First-principles data

compound & symmetry & theory & density of states at the Fermi level [per eV per atom] \\
\hline
Ga1 Mn1 Pt6 & No. 123 & r2SCAN & 0.80 \\
O7 Pu2 Tl3 & No. 65 & r2SCAN+rVV10 & 0.30 \\
Au1 Eu1 P1 & No. 194 & r2SCAN & 0.23 \\
C1 Mn3 Zn1 & No. 221 & r2SCAN & 0.38 \\
MoNiIr & P21/m & r2SCAN & 0.74 \\
Al1 Ta6 W1 & No. 200 & r2SCAN & 0.83 \\
Ge1 Ni3 Sc2 & No. 194 & r2SCAN & 0.46 \\
Sr2PdZn2P3 & P63/mmc & r2SCAN & 0.14 \\
Sc2 Ta1 & No. 12 & r2SCAN & 0.81 \\
Ir5 Ta4 W1 & No. 123 & r2SCAN & 0.67 \\
Cu3 O2 Se2 Sr2 & No. 139 & r2SCAN & 0.20 \\
Au1 Hf1 Pt1 & No. 129 & r2SCAN & 0.29 \\
Au3 Ge4 La2 Pt1 & No. 115 & r2SCAN & 0.43 \\
Pt2 Sn5 & No. 166 & r2SCAN & 0.36 \\
Ce3Al4Si6 & P-3m1 & r2SCAN & 0.43 \\
La1 Mg4 Sn2 & No. 136 & r2SCAN & 0.31 \\
Ca1 Cu2 Mg3 & No. 191 & r2SCAN & 0.40 \\
Ir1 La1 Ni1 & No. 12 & r2SCAN & 0.44 \\
Pd3Ag2Sb2 & R-3m & r2SCAN & 0.21 \\
Au3 Ba8 Pd1 & No. 166 & r2SCAN+rVV10 & 0.81 \\
K2 O6 Pa1 Pt1 & No. 225 & r2SCAN & 0.45 \\
Ge3 La2 Pt1 Zn4 & No. 115 & r2SCAN & 0.35 \\
Ag2 Mn1 S4 Sr1 & No. 121 & r2SCAN & 0.36 \\
Mg4PdAu3 & R-3m & r2SCAN & 0.24 \\